Calculated properties

When Sn₂Cu₂La₃ (1 0 0) (space group Immm) (4.4-Å-thick slab) is calculated with r²SCAN, the net magnetic moment is 0.12 μB per atom. When the Co_Ti defect in A15 AuTi₃ (sublattice concentration 1/24) is calculated with HSE, the substitution energy is 0.96 eV. We ran PET-OMat-S (machine-learned potential) on WSiC₂ (space group R3m) and found that its elastic constant C44 is 67.53 GPa, its Poisson's ratio (Hill average) is 0.336, its longitudinal speed of sound in a polycrystal is 6.207 km/s, its transverse speed of sound in a polycrystal is 3.084 km/s and its elastic Debye temperature is 453.8 K. When ScNb2Al (space group P4/mmm) is calculated with r²SCAN, the density of states within about 0.4 eV of the Fermi level is 0.809 states/eV per atom. When the S_Se defect in Pb₃Zr₅Se (space group P6₃/mcm) (sublattice concentration 1/4) is calculated with MS1, the density of states within about 0.4 eV of the Fermi level is 0.494 states/eV per atom. We ran LDA on chalcopyrite CuBSe2 (space group I-42d) (remark: doubtful: it includes the strain energy of another functional's geometry) and found that its formation energy is -0.12 eV per atom. When the V_Ni⁰ defect (site 4 of 5) in Ni₁₄MoGe (space group P4/mmm) (pure-element reservoirs, 32-atom supercell) is calculated with PET-OMat-S (machine-learned potential), the formation energy is 1.22 eV. We ran HSE on AgPd₅ (0 1 0) (space group Cmmm) (17.6-Å-thick slab) (remark: doubtful) and found that its density of states within about 0.2 eV of the Fermi level is 0.868 states/eV per atom. When the (001) surface of SiGe (space group P4122) (6.9 Å film, hydrogen-capped) is calculated with HSE, the calculated smallest direct gap is 2.607 eV. We ran HSE on a neutral S vacancy (6-fold site) in a sheet of CaBi2S4 (28-atom cell) (remark: doubtful) and found that its electron affinity is 5.09 eV. We ran r²SCAN on Al₅ZrSc₂ (1 0 0) (space group I4/mmm) (8.2-Å-thick slab) and found that its density of states within about 0.2 eV of the Fermi level is 0.483 states/eV per atom. We ran PBEsol+DMFT on a (010) slab of AlAg₂Mn₂S₆ (about 10 Å thick, orientation given in the ordered crystal's axes, with selenium in place of the outermost sulfur) and found that its largest lasting moment of a d shell in the paramagnet is 3.727 μB and its largest instantaneous moment of a d shell is 3.893 μB. We ran GGA-PBEsol on the Sn_P defect in ThBaP₂O₈ (space group C2/c) (sublattice concentration 1/8) and found that its calculated widest gap near the Fermi level is 3.879 eV and its calculated gap between filled and empty levels is 0.277 eV. When InIrZrMg (space group F4̄3m) is calculated with HSE, the calculated widest gap near the Fermi level is 1.131 eV and the calculated gap between filled and empty levels is 1.131 eV. We ran HSE on W₄VTa (space group P4/mmm) and found that its density of states within about 0.4 eV of the Fermi level is 0.420 states/eV per atom. When a two-dimensional structure of SnMnSe₄ (space group C2/m) (1-layer slab) is calculated with HSE, the net magnetic moment is 0.50 μB per atom. We ran GGA-PBEsol on ordered Mg₀.₄Zn₀.₆Se (1 0 0) (space group I4̄m2) (6.1-Å-thick slab) and found that its ionization potential is 5.57 eV. We ran GGA-PBEsol on a neutral Nb vacancy in LaHfNbN3 (space group P21/m) (24-atom cell, from the pure elements) and found that its formation energy is 3.47 eV. We ran r²SCAN on the Bi_S defect (site 1 of 4) in 8H-zinc sulfide (sublattice concentration 1/32) (remark: doubtful: the moment doesn't fit the electron count, so bands are partly filled on this k-mesh) and found that its net spin moment of the cell is 0.778 μB and its largest spin moment on one atom is 0.195 μB. We ran HLE16 on MnLi₂Br₂Cl₂ (space group Pmm2) and found that its calculated band gap is 3.51 eV. When the Cd_Al defect (12-fold site) in Al₅RhY (space group P4/mmm) (10% Cd-doped) is calculated with MS1, the density of states within about 0.4 eV of the Fermi level is 0.280 states/eV per atom. We ran WC on lithium oxide (0 0 1) (space group Pnma) (11.7-Å-thick slab) and found that its electron affinity is 1.08 eV. We ran GGA-PBEsol on the Mo_W⁰ defect in ordered CrW₀.₅Mo₀.₅C₂ (space group Pmm2) (32 atoms/cell) and found that its density of states within about 0.4 eV of the Fermi level is 0.294 states/eV per atom. When BiInS₂ (0 1 0) (space group C2/m) (5.6-Å-thick slab) is calculated with HSE, the electron affinity is 4.35 eV.